When Cu₂HgSnSe₃S (space group Cm, #8) is calculated with r2SCAN+rVV10, the formation energy is -0.34 eV per atom.
When alpha-AgVO₃ is calculated with HSE06 hybrid DFT, the theoretical band gap is 3.17 eV.
When the rubidium hafnium titanium nitride RbHf₂Ti₂N₅ (space group R3̄m, #166) is calculated with r2SCAN meta-GGA, the bulk modulus is 182 GPa.
When Ge₁₇Se₂ (space group R3̄m, #166) is calculated with r2SCAN+rVV10, the density is 5.28 g/cm³, the energy above competing phases is 31 meV/atom and the cohesive energy is 3.94 eV/atom.
When the (101̄2) surface plane of Zr-Ag-Zn compound ZrAgZn (space group P6₃/mmc, #194) is calculated with r2SCAN meta-GGA, the surface energy is 1.45 J/m².
We ran rev-vdW-DF2 on Al₈O₇Cl₈ (space group Cmm2, #35) and found that its magnetic moment is 0.00 μB per atom.
We ran r2SCAN meta-GGA on La₂ON (space group P4/mmm, #123) and found that its formation energy is -2.35 eV per atom.
When the yttrium bismuth oxide YBi₃O₆ (space group I4̄2m, #121) is calculated with r2SCAN+U, the density is 7.95 g/cm³ and the energy above competing phases is 15 meV/atom.
When the (103) surface plane of strontium gallium germanide Sr₁₀GaGe₅ (space group I422, #97) is calculated with r2SCAN meta-GGA, the surface energy is 0.66 J/m².
When the Ba-Pt-Au-Al compound Ba₅PtAuAl₁₈ (space group P1̄, #2) is calculated with r2SCAN meta-GGA, the bulk modulus is 59 GPa.
When the (100) surface of Mo4SiSe8 (space group F-43m) is calculated with r2SCAN+rVV10, the surface energy is 0.58 J/m².
When BaSr₇In₄O₁₂Cl₄ (space group Cm, #8) is calculated with HSE06 hybrid DFT, the theoretical band gap with spin-orbit coupling is 3.66 eV.
We ran r2SCAN+rVV10 on LiGeO2F (space group P21/m) and found that its theoretical band gap is 3.18 eV.
When the lithium aluminum tin fluoride LiAlSn₂F₁₂ (space group P3̄1c, #163) is calculated with r2SCAN meta-GGA, the volume is 12.3 Å³ per atom.
When the (100) surface plane of zinc chromium oxide Zn₂₆CrO₂₇ (space group Fm3̄m, #225) is calculated with r2SCAN meta-GGA, the surface energy is 0.76 J/m².
We ran r2SCAN meta-GGA on HfNbC2 (space group P4/mmm) and found that its surface energy of the lowest termination of the easiest face is 1.62 J/m² and its work function of the lowest termination of the easiest face is 3.52 eV.